Computed values

Calculations on iron replacing silicon in 8H-carborundum (space group P6_3mc, no. 186) with r²SCAN, against HSE06's band edges yield a defect's donor level, below the conduction-band bottom of 1.71 eV, a defect's acceptor level, above the valence-band top of 1.50 eV, a defect's deepest level, from the nearer band edge of 1.15 eV, a peak of the defect's emission of 1.50 eV and a defect's classical barrier to capture of 2.68 eV.

With GGA-PBEsol, we obtain for Rb6PdGe2 (space group R-3m, no. 166) a volume of 39.5 Å³/atom.

With r²SCAN+U, we obtain for Ca12Fe8Zr7Si5O48 (space group P-1, no. 2) an energy of formation of -3.09 eV/atom.

With r²SCAN+rVV10, we obtain for a CsYSe2(10-14) slab (space group R-3m, no. 166) an ionization energy of 4.53 eV.

With HSE, we obtain for Zn2SnSiP4 (space group I-4) a theoretical least direct gap of 2.14 eV and a theoretical band gap with spin-orbit coupling of 1.91 eV.

With r²SCAN, averaged at 300 K, over all directions, we obtain for barium metagermanate (space group P2_12_12_1, no. 19) a mean hole mass of 6.12 mₑ.

Calculations on CrCoP (space group Pnma, no. 62) with r²SCAN yield a density of 6.35 g/cm³, a cohesive energy of 4.11 eV/atom and a states at Fermi level of 0.448 per eV per atom.

With r²SCAN, we obtain for the (211) surface of Cu3V4O12 (space group Im-3) an adsorption energy of whole H2 in r2SCAN of -0.27 eV.

Calculations on BaAu2O4 (space group I4_1/a, no. 88) with HSE yield a complexity factor of the electrons in HSE06 of 1.5, an electron mass in HSE06, in the lightest direction of 4.93 mₑ, an electron mass in HSE06, in the heaviest direction of 6.78 mₑ, a least vertical distance from the electrons' band to the next, near its edge, in HSE06 of 0.35 eV, an assured complexity factor of the electrons in HSE06 of 1.5 and an assured density-of-states mass of the electrons in HSE06 of 6.21 mₑ.

Calculations on a CsDyW2O8(11-2) slab (space group C2/c, no. 15) with r²SCAN+rVV10 (remark: about 0.8 eV less on a face of like energy; 4f levels left out) yield a semilocal electron affinity of 2.97 eV and a semilocal ionisation energy of 6.84 eV.

With r²SCAN, we obtain for a SrCa7Ta12O38(11-20) slab (space group R3, no. 146) a surface energy of 1.01 J/m2.

With r²SCAN, against HSE06's band edges, we obtain for chlorine at an interstitial site in GaAlAsP (space group R3m, no. 160) a defect's donor level, below the conduction-band bottom of 1.08 eV, a defect's acceptor level, above the valence-band top of 1.01 eV and a defect's deepest level, from the nearer band edge of 1.01 eV.

Calculations on a Sc6Te2Se(101) slab (space group C2/m, no. 12) with r²SCAN+rVV10 yield a surface energy of 1.09 J/m2.

Calculations on the (103) surface of Mg2ZrSn (space group P4/nmm) with r²SCAN yield a work function of 3.63 eV.

With RPBE, we obtain for LaIr4In6 (space group P-6m2) (slab: large) (remark: +0.01 eV and −0.24 eV on other faces) an adsorption energy of O by RPBE of -1.41 eV.

With the study of doping limits (r²SCAN, against HSE06's band edges), we obtain for monoclinic copper germanium sulphide a p-type doping limit above the valence-band top of -0.53 eV and a n-type doping limit below the conduction-band bottom of 0.33 eV.

Calculations on a Sc2W3Si4(010) slab (space group Pnma, no. 62) with r²SCAN yield a surface energy of 1.97 J/m2.

With r²SCAN, we obtain for hydrogen at an interstitial site in Pd15Sb (space group P4/mmm, no. 123) a binding energy of one added H atom of 0.17 eV, a volume that one added H atom takes up of 3.8 Å³ and a change of the cell's net moment with one H atom added of -1.14 μB.

With r²SCAN+rVV10, we obtain for AgSbS (space group Pnma, no. 62) (treated as non-magnetic) a volume of 26.6 Å³/atom.

With r²SCAN, we obtain for Cs2Rh3S6 (space group C2/m, no. 12) a density of 4.85 g/cm³, an energy above competing phases of 9 meV/atom, a cohesive energy of 4.03 eV/atom and a states at Fermi level of 0.65 per eV per atom.

With r²SCAN+U+rVV10, we obtain for the (101) surface of alpha-CuV2O6 (space group P-1) a surface energy of 0.86 J/m2.

With GGA-PBEsol, we obtain for Ca2Ir2Zn (space group Immm) a bulk modulus of 98 GPa.

Calculations on La5InTe4 (space group I4/m, no. 87) with r²SCAN+rVV10 yield an energy of formation of -1.61 eV/atom.

With PET-MAD, in a cluster expansion on structures that the potential relaxed and DFT didn't, we obtain for MgHgZn2Se4 (space group I-4, no. 82) (pair: Hg Zn) a disordering temperature by a learned potential's cluster expansion of 250 K, a temperature of full disorder by a learned potential's cluster expansion of 260 K, a share of antisites at 1000 K by a learned potential's cluster expansion of 65.2 % and an ordering energy by a learned potential's cluster expansion of 6 meV per atom.